{"compound": "ordered In0.25Ga0.25Al0.5As0.25P0.25Sb0.5", "space_group": "P1, triclinic", "method": "MACE-MPA-0 (machine-learned potential)", "Voigt–Reuss–Hill shear modulus [GPa]": 26.94, "Young's modulus E in the Hill approximation [GPa]": 69.87, "maximum zone-centre phonon frequency ω_max of the modelled cell [cm-1]": 356.2, "mixing enthalpy with respect to P2 InGaAl2P2Sb2 and P2 InGaAl2As2Sb2 [meV atom⁻¹]": -1.677, "Poisson's ratio νH in the Hill approximation": 0.296, "empirical-model Hv [GPa]": 4.069}
{"compound": "MgZn2SSe2", "space_group": "Cmc21, orthorhombic", "method": "PET-MAD-S 1.6 (machine-learned potential)", "Voigt–Reuss–Hill shear modulus [GPa]": 25.30, "Young's modulus E in the Hill approximation [GPa]": 66.58, "Poisson's ratio νH in the Hill approximation": 0.316, "longitudinal sound speed in the polycrystalline material [km/s]": 4.732, "S-wave velocity of the polycrystalline material [km/s]": 2.457, "Debye temperature from elastic constants [K]": 288.8}
{"compound": "ordered Hg0.5Mg0.5S0.25Te0.5Se0.25", "space_group": "Amm2, orthorhombic", "method": "PET-OMat-S (machine-learned potential)", "Voigt–Reuss–Hill shear modulus [GPa]": 13.66, "Young's modulus E in the Hill approximation [GPa]": 36.70, "Poisson's ratio νH in the Hill approximation": 0.344, "longitudinal sound speed in the polycrystalline material [km/s]": 3.240, "S-wave velocity of the polycrystalline material [km/s]": 1.581, "Debye temperature from elastic constants [K]": 168.3}
{"compound": "Al4PBiSb2", "space_group": "P-4m2, tetragonal", "method": "PET-OMat-S (machine-learned potential)", "Voigt–Reuss–Hill shear modulus [GPa]": 28.29, "Young's modulus E in the Hill approximation [GPa]": 71.73, "elastic stiffness constant C11 [GPa]": 95.10, "elastic stiffness constant C12 [GPa]": 22.39, "elastic stiffness constant C13 [GPa]": 39.14, "elastic stiffness constant C33 [GPa]": 72.22}
{"compound": "Zr3CoNi2Si3", "space_group": "P-62m, hexagonal", "method": "PET-OMat-S (machine-learned potential)", "Voigt–Reuss–Hill shear modulus [GPa]": 79.16, "Young's modulus E in the Hill approximation [GPa]": 202.9, "elastic stiffness constant C11 [GPa]": 244.9, "elastic stiffness constant C12 [GPa]": 84.18, "elastic stiffness constant C13 [GPa]": 125.0, "elastic stiffness constant C33 [GPa]": 237.3}
{"compound": "BaSrAg4", "space_group": "Immm", "method": "PET-OMat-S (machine-learned potential)", "Voigt–Reuss–Hill shear modulus [GPa]": 13.85, "Young's modulus E in the Hill approximation [GPa]": 36.42, "Poisson's ratio νH in the Hill approximation": 0.315, "longitudinal sound speed in the polycrystalline material [km/s]": 2.865, "S-wave velocity of the polycrystalline material [km/s]": 1.490, "Debye temperature from elastic constants [K]": 161.4}
{"compound": "CoRu3Ni4", "space_group": "P4/mmm, tetragonal", "method": "MACE-MPA-0 (machine-learned potential)", "Voigt–Reuss–Hill shear modulus [GPa]": 113.2, "Young's modulus E in the Hill approximation [GPa]": 294.2, "elastic stiffness constant C11 [GPa]": 381.6, "elastic stiffness constant C12 [GPa]": 173.8, "elastic stiffness constant C13 [GPa]": 191.8, "elastic stiffness constant C33 [GPa]": 333.7}
{"compound": "Ga2SnPbSe2", "space_group": "R3m", "method": "rVV10", "remark": "doubtful: the cells may differ in a second way, such as a distortion that only some of them made, so their differences needn't come from the stated change", "Voigt–Reuss–Hill shear modulus [GPa]": 13.73, "Young's modulus E in the Hill approximation [GPa]": 36.21}
{"compound": "MgHfN2", "space_group": "R-3m", "method": "PBEsol", "Voigt–Reuss–Hill shear modulus [GPa]": 142.3, "Young's modulus E in the Hill approximation [GPa]": 344.0, "elastic stiffness constant C11 [GPa]": 464.4, "elastic stiffness constant C12 [GPa]": 100.1, "elastic stiffness constant C13 [GPa]": 71.79}
{"compound": "YPdZn4", "space_group": "R3m, rhombohedral", "method": "MACE-MPA-0 (machine-learned potential)", "remark": "doubtful: the cell is unstable against strain in DFT", "Voigt–Reuss–Hill shear modulus [GPa]": 16.48, "Young's modulus E in the Hill approximation [GPa]": 46.35, "elastic stiffness constant C11 [GPa]": 112.5, "elastic stiffness constant C12 [GPa]": 65.90, "elastic stiffness constant C13 [GPa]": 66.27, "elastic stiffness constant C33 [GPa]": 116.6}
{"compound": "Sr2AuN", "space_group": "R3m, rhombohedral", "method": "PET-MAD-S 1.6 (machine-learned potential)", "Voigt–Reuss–Hill shear modulus [GPa]": 26.27, "Young's modulus E in the Hill approximation [GPa]": 67.45, "elastic stiffness constant C11 [GPa]": 80.66, "elastic stiffness constant C12 [GPa]": 31.89, "elastic stiffness constant C13 [GPa]": 35.45, "elastic stiffness constant C33 [GPa]": 104.6}
{"compound": "TaVPt2Al2", "space_group": "P-4m2, tetragonal", "method": "PBEsol", "Voigt–Reuss–Hill shear modulus [GPa]": 73.02, "Young's modulus E in the Hill approximation [GPa]": 192.4, "elastic stiffness constant C11 [GPa]": 284.3, "elastic stiffness constant C12 [GPa]": 103.9, "elastic stiffness constant C13 [GPa]": 137.9, "elastic stiffness constant C33 [GPa]": 251.4}
{"compound": "potassium tin tribromide", "space_group": "R3c, rhombohedral", "method": "PET-OMat-S (machine-learned potential)", "Voigt–Reuss–Hill shear modulus [GPa]": 5.03, "Young's modulus E in the Hill approximation [GPa]": 11.55, "elastic stiffness constant C11 [GPa]": 12.40, "elastic stiffness constant C12 [GPa]": 5.89, "elastic stiffness constant C13 [GPa]": 0.54, "elastic stiffness constant C33 [GPa]": 11.42}
{"compound": "Ti2MoCu", "space_group": "P4/mmm, tetragonal", "method": "EAM (force field)", "remark": "doubtful: it relaxed to a cell whose proportions differ from the given one's by over 8%", "Voigt–Reuss–Hill shear modulus [GPa]": 59.23, "Young's modulus E in the Hill approximation [GPa]": 154.9, "elastic stiffness constant C11 [GPa]": 190.5, "elastic stiffness constant C12 [GPa]": 107.1, "elastic stiffness constant C13 [GPa]": 111.7, "elastic stiffness constant C33 [GPa]": 169.3}
{"compound": "MgCaSe2", "space_group": "R3m, rhombohedral", "method": "PBEsol", "Voigt–Reuss–Hill shear modulus [GPa]": 5.69, "Young's modulus E in the Hill approximation [GPa]": 16.27, "elastic stiffness constant C11 [GPa]": 51.19, "elastic stiffness constant C12 [GPa]": 30.97, "elastic stiffness constant C13 [GPa]": 30.36}
{"compound": "chalcopyrite magnesium silicon phosphide", "space_group": "I-42d, tetragonal", "method": "PBEsol", "Voigt–Reuss–Hill shear modulus [GPa]": 32.04, "Young's modulus E in the Hill approximation [GPa]": 84.24, "elastic stiffness constant C11 [GPa]": 123.8, "elastic stiffness constant C12 [GPa]": 54.75, "elastic stiffness constant C13 [GPa]": 65.46}
{"compound": "CdZn2SSe2", "space_group": "I-4m2, tetragonal", "method": "PET-OMAD-S (machine-learned potential)", "Voigt–Reuss–Hill shear modulus [GPa]": 24.17, "Young's modulus E in the Hill approximation [GPa]": 64.21, "elastic stiffness constant C11 [GPa]": 101.3, "elastic stiffness constant C12 [GPa]": 31.55, "elastic stiffness constant C13 [GPa]": 52.48, "elastic stiffness constant C33 [GPa]": 85.68}
{"compound": "CoBi", "space_group": "P63/mmc", "method": "PET-OMAD-S (machine-learned potential)", "Voigt–Reuss–Hill shear modulus [GPa]": 56.17, "Young's modulus E in the Hill approximation [GPa]": 144.8, "elastic stiffness constant C11 [GPa]": 171.9, "elastic stiffness constant C12 [GPa]": 86.88, "elastic stiffness constant C13 [GPa]": 84.12, "elastic stiffness constant C33 [GPa]": 177.5}
{"compound": "ordered Cd0.125Hg0.375Zn0.5S", "space_group": "P3m1, trigonal", "method": "Stillinger-Weber (force field)", "Voigt–Reuss–Hill shear modulus [GPa]": 30.12, "Young's modulus E in the Hill approximation [GPa]": 80.69, "elastic stiffness constant C11 [GPa]": 131.4, "elastic stiffness constant C12 [GPa]": 63.08, "elastic stiffness constant C13 [GPa]": 58.98, "elastic stiffness constant C33 [GPa]": 128.5}
{"compound": "BaCaGa", "space_group": "P4/nmm", "method": "PET-OMAD-S (machine-learned potential)", "Voigt–Reuss–Hill shear modulus [GPa]": 14.17, "Young's modulus E in the Hill approximation [GPa]": 34.61, "elastic stiffness constant C11 [GPa]": 38.51, "elastic stiffness constant C12 [GPa]": 17.57, "elastic stiffness constant C13 [GPa]": 12.72, "elastic stiffness constant C33 [GPa]": 27.30}
{"compound": "GeSi5", "space_group": "P3m1, trigonal", "method": "PET-OMAD-S (machine-learned potential)", "Voigt–Reuss–Hill shear modulus [GPa]": 48.70, "Young's modulus E in the Hill approximation [GPa]": 122.5, "elastic stiffness constant C11 [GPa]": 157.0, "elastic stiffness constant C12 [GPa]": 52.41, "elastic stiffness constant C13 [GPa]": 43.37, "elastic stiffness constant C33 [GPa]": 165.3}
{"compound": "Na2LiTaS4", "space_group": "P-42m", "method": "PBEsol", "Voigt–Reuss–Hill shear modulus [GPa]": 4.50, "Young's modulus E in the Hill approximation [GPa]": 11.69, "elastic stiffness constant C11 [GPa]": 25.12, "elastic stiffness constant C12 [GPa]": 2.34, "elastic stiffness constant C13 [GPa]": 1.70}
{"compound": "ordered Sc0.625Al0.375N", "space_group": "P4mm, tetragonal", "method": "PET-MAD-S 1.6 (machine-learned potential)", "Voigt–Reuss–Hill shear modulus [GPa]": 175.7, "Young's modulus E in the Hill approximation [GPa]": 412.5, "elastic stiffness constant C11 [GPa]": 400.1, "elastic stiffness constant C12 [GPa]": 104.8, "elastic stiffness constant C13 [GPa]": 113.6, "elastic stiffness constant C33 [GPa]": 433.7}
{"compound": "BaGa3Al4", "space_group": "P4/mmm, tetragonal", "method": "PET-OMat-S (machine-learned potential)", "Voigt–Reuss–Hill shear modulus [GPa]": 34.09, "Young's modulus E in the Hill approximation [GPa]": 84.42, "elastic stiffness constant C11 [GPa]": 86.87, "elastic stiffness constant C12 [GPa]": 35.20, "elastic stiffness constant C13 [GPa]": 36.50, "elastic stiffness constant C33 [GPa]": 94.00}